Computed values

C10H6N2Se2 (P-1)
functional: rVV10
cell volume per atom: 12.7 Å^3/atom

In5Ga2BN8 (P3m1)
functional: MACE-MPA-0 (machine-learned potential)
E_f: 0.01 eV per atom